Simulation summary

| Crystal | Symmetry | System | Method | Remark | Result |
|---|---|---|---|---|---|
| cubic Al8SbAs7 | F-43m, No. 216 | Se-on-Sb substitution (Se_{Sb}), atomically ordered alloy | DD-RSH-CAM | this method missed its lab check | highest stable charge 1 e; lowest stable charge 0.00 e |
| monoclinic Al7GaN8 | Cm, No. 8 | Au-on-Ga substitution (Au_{Ga}), atomically ordered alloy | DD-RSH-CAM | a charge may not be stable; a further charge may be stable | highest stable charge 4 e |
| MgZn7Se8 | F-43m | Hf on Mg's site, an ordered alloy | DD-RSH-CAM | - | highest stable charge 2 e; lowest stable charge 0.00 e |
| orthorhombic Sb2Se3 | Pnma | interstitial Ag | r2SCAN+rVV10 with HSE06 band edges | a lower state may be missing; a charge may not be stable | highest stable charge 3 e |
| zinc-blende cadmium sulphide | - | Rh-on-Cd substitution (Rh_{Cd}) | DD-RSH-CAM | a charge may not be stable | highest stable charge 2 e |
| MgZnO2 | Pmc21 | Er on Zn's site, an ordered alloy | r2SCAN with HSE06 band edges | a further charge may be stable; this method missed its lab check | highest stable charge 1 e; lowest stable charge 0.00 e |
| ceria (CeO2) | Fm-3m | interstitial B | r2SCAN with HSE06 band edges | a lower state may be missing; a further charge may be stable | highest stable charge 3 e; lowest stable charge 1 e |
| InAlP2 | P-4m2 | Cd on Al's site | HSE06 | not checked against measurements | highest stable charge 0.00 e; lowest stable charge -1 e |
| rhombohedral LaAlO3 | R-3c | Si on La's site | HSE06 | this method missed its lab check | highest stable charge 1 e; lowest stable charge -1 e |
| luzonite Ga3AlAs4 | P-43m | interstitial B, an ordered alloy | HSE06 | a lower state may be missing; a further charge may be stable; this method missed its lab check | highest stable charge 1 e; lowest stable charge -1 e |
| bixbyite scandia | - | Ar interstitial defect (Ar_{i}) | HSE06 | the carriers may be the host's own; a lower state may be missing; the guest may have taken a host atom's site; this method missed its lab check | highest stable charge 2 e |
| tetragonal ZnMgSe2 | P-4m2, No. 115 | N interstitial defect (N_{i}), atomically ordered alloy | r2SCAN+rVV10 with HSE06 band edges | a lower state may be missing | highest stable charge 1 e; lowest stable charge -1 e |
| MgAl2O4 spinel | Fd-3m | Ce on Al's site | r2SCAN with HSE06 band edges | not checked against measurements | highest stable charge 1 e |
| InAl3As4 | P-43m | Ca on Al's site, an ordered alloy | HSE06 | a further charge may be stable; not checked against measurements | highest stable charge 0.00 e; lowest stable charge -1 e |
| rhombohedral ZnInGaO4 (indium gallium zinc oxide) | R3m, No. 160 | Pt interstitial defect (Pt_{i}) | DD-RSH-CAM | a further charge may be stable; a lower state may be missing; this method missed its lab check | highest stable charge 4 e; lowest stable charge 0.00 e |
| Dy2O3 | Ia-3 | Cu on Dy's site, on the 8a site with 6 O neighbours at a mean 2.28 Å | DD-RSH-CAM | the carriers may be the host's own; a charge may not be stable; this method missed its lab check | highest stable charge 2 e |